Computed values

drift-diffusion with HSE06 capture coefficients and radiative matrix elements gives Ca in 20 nm of Ga17In19N36 a log₁₀ of the internal quantum efficiency at a current density of 10 A/cm² of 1.31 %.